Computed values

crystal & symmetry & method & remark & result \\
\hline
tetragonal Sr2Ni4Sb3As & P-4m2, tetragonal & r2SCAN & - & quadrupole coupling size (As) 102 MHz; highest NQR line (As) 51.0 MHz \\
Mg9InAl2 & P4/mmm & r2SCAN & - & mean Bader basin volume (Mg) 10.0 Å³; mean Bader basin volume (In) 53.2 Å³; mean Bader basin volume (Al) 55.5 Å³ \\
rhombohedral CaY2P & R-3m, rhombohedral & r2SCAN+rVV10 & - & nearest neighbours (Y–P) 2.75 Å; nearest neighbours (Ca–Ca) 3.91 Å \\
tetragonal Ba2Y2Bi2S & I4/mmm, tetragonal & r2SCAN+rVV10 & metallic, and in good metals electrons carry most of the heat & bulk over shear modulus 1.97; longitudinal sound speed 3.49 km/s; transverse sound speed 1.92 km/s; mean sound speed 2.14 km/s; Debye temperature 196 K; minimum lattice thermal conductivity 0.39 W/(m K) \\
orthorhombic RbAuP & Cmce, orthorhombic & r2SCAN+rVV10 & - & field gradient Vzz (Rb) -2.62 ×10²¹ V/m²; field gradient's asymmetry (Rb) 0.87; quadrupole coupling size (Rb) 8.44 MHz; highest NQR line (Rb) 4.73 MHz; field gradient Vzz (P) 7.28 ×10²¹ V/m²; field gradient's asymmetry (P) 0.48 \\
orthorhombic K2PdP2 & Cmcm, orthorhombic & r2SCAN+rVV10 & - & elastic constant (C44) 21.3 GPa; elastic constant (C55) 8.2 GPa; elastic constant (C66) 19.5 GPa \\
tetragonal Ta4MoMn & P4/mmm, tetragonal & r2SCAN & - & resistivity times mean free path along worst axis 18.8 ×10⁻¹⁶ Ω m² \\
rhombohedral Ni3Sn2Se2 & R-3m, rhombohedral & r2SCAN & metallic, and in good metals electrons carry most of the heat & bulk over shear modulus 2.20; longitudinal sound speed 3.97 km/s; transverse sound speed 2.11 km/s; mean sound speed 2.36 km/s; Debye temperature 272 K; minimum lattice thermal conductivity 0.68 W/(m K) \\